First-principles data

## WAl4 (Cm)
r²SCAN results
ΔE_O* (r2SCAN): -2.178 eV

## ScRh2Sb(211) slab (Fm-3m)
r²SCAN results
γ_surf: 1.2 J m⁻²

## Heusler LiAg2Sn(110) slab
r²SCAN results
remark: on (110), nearest to Li
CO2 dissociation barrier relative to the adsorbed molecule at the r2SCAN level: 1.30 eV
ΔE‡_diss from CO2(g) (r²SCAN): 1.044 eV
r²SCAN co-adsorption energy of adjacent CO2 fragments: 0.87 eV
DFT-r2SCAN transition-state energy for bond cleavage in CO2: 1.04 eV

## LiCu2TaSe4 (P-42m)
r²SCAN results
V/N: 25 Å³ per atom